Compound  System  Theory  Remark  Result
the gas-phase ion-pair formation e⁻ + SnCl3(hfac) → SnCl3⁺ + hfac⁻ + e⁻  hfac: hexafluoroacetylacetonato  ωB97M-V//ωB97X-D3(BJ)  not checked against measurements  thermodynamic threshold energy at 0 K 7.70 eV
the gas-phase ligand exchange MoO2F2 + SiCl4 → MoO2ClF + SiCl3F  -  PBE0-D3(BJ)//ωB97X-D3(BJ)  not checked against measurements  heat of reaction ΔH at 298 K -49.1 kJ/mol
reaction Ni(PF3)* → Ni* + PF3* on Ni-terminated δ-Ni2Si(100) (axes b < a < c) precovered with 1.9 PF3 per nm²  1.05 nm² of surface per periodic cell  r²SCAN+rVV10//rev-vdW-DF2  the same calculation in rev-vdW-DF2 missed its lab check on clean surfaces' barriers  E_TS − E_IS, with the adsorbed reactant as initial state 0.83 eV; reverse barrier height, E_b,rev, from products at infinite separation on the surface 0.84 eV
diffusion of the O interstitial or interstitialcy along the (11-22) twin boundary in WC-type TaN  -  RPBE  not checked against measurements  diffusion barrier along [1-100] 2.32 eV; diffusion barrier along [11-2-3] 0.48 eV; migration barrier along the easiest direction, referenced to bulk -3.29 eV; migration barrier in the easiest direction minus the bulk's, plus the segregation energy -6.92 eV